Calculated properties

crystal, symmetry, case, method, remark, result
NiFeF4 (010) surface, "Cmmm, #65", slab thickness = 6.7 Å, PBEsol, -, density of states N(E) averaged over approximately E_F ± 0.2 eV 0.910 states/eV per atom; spin polarization near the Fermi level -100 %; maximum spin magnetic moment on a single atom 3.801 Bohr magnetons
NbTaAsP (100) surface, "Imm2, #44", slab thickness = 5.1 Å, PBE, -, density of states N(E) averaged over approximately E_F ± 0.2 eV 0.818 states/eV per atom
B2 ScAg, "Pm-3m, #221", -, PBEsol, -, density of states N(E) averaged over approximately E_F ± 0.2 eV 0.843 states/eV per atom; Fermi-surface average of v_F 4.371 10⁵ m/s
PdTiSi2, "Pmn2_1, #31", -, r2SCAN, -, density of states N(E) averaged over approximately E_F ± 0.2 eV 0.381 states/eV per atom
D022 vanadium trialuminide (100) surface, -, slab thickness = 7.5 Å, LDA, -, density of states N(E) averaged over approximately E_F ± 0.2 eV 0.778 states/eV per atom; spin polarization near the Fermi level 0.90 %; maximum spin magnetic moment on a single atom 0.408 Bohr magnetons
β-MoB, Cmcm, "(001) surface, 6.1 Å film", WC, -, density of states N(E) averaged over approximately E_F ± 0.2 eV 0.679 states/eV per atom
Al4Ba, "I4/mmm, #139", -, r2SCAN, -, density of states N(E) averaged over approximately E_F ± 0.2 eV 0.242 states/eV per atom
InAgHf4 (100) surface, "C2/m, #12", slab thickness = 11.6 Å, PBE, -, density of states N(E) averaged over approximately E_F ± 0.2 eV 1.284 states/eV per atom
Al2ZnNiZr2 (010) surface, "C2/m, #12", slab thickness = 3.8 Å, PBEsol, -, density of states N(E) averaged over approximately E_F ± 0.2 eV 0.986 states/eV per atom
PtCu4, Immm, "(001) surface, 19.7 Å film", r2SCAN, -, density of states N(E) averaged over approximately E_F ± 0.2 eV 0.371 states/eV per atom
RuCo (11-20) surface, "R-3m, #166", slab thickness = 6.4 Å, PBEsol, -, density of states N(E) averaged over approximately E_F ± 0.2 eV 1.442 states/eV per atom; spin polarization near the Fermi level -16.97 %; maximum spin magnetic moment on a single atom 1.511 Bohr magnetons
Mo2Ta2CN (100) surface, "I-4m2, #119", slab thickness = 6.5 Å, PBE, -, density of states N(E) averaged over approximately E_F ± 0.2 eV 0.755 states/eV per atom
ordered PtS0.5Te0.5, "R3m, #160", -, optB88-vdW, -, density of states N(E) averaged over approximately E_F ± 0.2 eV 0.537 states/eV per atom; Fermi-surface average of v_F 6.440 10⁵ m/s
FeCdBr4, "C2/m, #12", "2D sheet, 1 monolayer", rVV10, -, density of states N(E) averaged over approximately E_F ± 0.2 eV 0.577 states/eV per atom; spin polarization near the Fermi level -100 %; maximum spin magnetic moment on a single atom 3.476 Bohr magnetons
tetragonal lanthanum dicarbide (001) surface, "I4/mmm, #139", slab thickness = 6.5 Å, r2SCAN, -, density of states N(E) averaged over approximately E_F ± 0.2 eV 0.305 states/eV per atom
TaFeP, Pnma, "(001) surface, 10.3 Å film", PBEsol, doubtful, density of states N(E) averaged over approximately E_F ± 0.2 eV 0.813 states/eV per atom
MnFe2 (001) surface, "I4/mmm, #139", slab thickness = 5.3 Å, PBEsol, doubtful, density of states N(E) averaged over approximately E_F ± 0.2 eV 1.270 states/eV per atom; spin polarization near the Fermi level 0.92 %; maximum spin magnetic moment on a single atom 2.041 Bohr magnetons
HfTiSi2, Pmc21, "(010) surface, 15.4 Å film", PBE, -, density of states N(E) averaged over approximately E_F ± 0.2 eV 0.618 states/eV per atom
NbVC2, "P4/mmm, #123", -, PBEsol, -, density of states N(E) averaged over approximately E_F ± 0.2 eV 0.525 states/eV per atom; Fermi-surface average of v_F 5.021 10⁵ m/s
lutetium nickel borocarbide (LuNi2B2C), "I4/mmm, #139", "(100) slab, slab thickness = 5.1 Å", PBE, -, density of states N(E) averaged over approximately E_F ± 0.2 eV 0.520 states/eV per atom
GeSiC (010) surface, "C2/m, #12", slab thickness = 5.1 Å, PBE, -, density of states N(E) averaged over approximately E_F ± 0.2 eV 0.424 states/eV per atom
Hf2TaNbC4, P4/mmm, -, RPBE, -, density of states N(E) averaged over approximately E_F ± 0.2 eV 0.276 states/eV per atom
Ga3NPAs, Cm, -, vdW-DF-cx, -, density of states N(E) averaged over approximately E_F ± 0.2 eV 0.014 states/eV per atom
Cu3Au-type ZnPt3 (111) surface, -, slab thickness = 4.5 Å, optB88-vdW, -, density of states N(E) averaged over approximately E_F ± 0.2 eV 0.963 states/eV per atom